DFT results

formula & symmetry & system & theory & remark & result \\
\hline
cubic AlCo3 & Pm-3m & (001) biaxial strain, ε = +1.5% & PET-OMat-S (machine-learned potential) & - & energy relative to the unstrained cell 0.935 meV/atom; mean in-plane stress, positive in tension 0.506 GPa \\
orthorhombic Co3PdPt2 & Amm2 & - & HSE06 & - & density of states within about 0.2 eV of the Fermi level 0.349 states/eV per atom; spin polarisation near the Fermi level -34.15 %; largest spin moment on one atom 2.384 μB \\
Sr2Mo2NO5 & P4/mmm & - & MACE-MPA-0 (machine-learned potential) & - & volume 13.4 Å³ per atom \\
orthorhombic Ti2Br5I & Amm2 & - & rVV10 & without LO-TO splitting & highest zone-center phonon 273 cm⁻¹ \\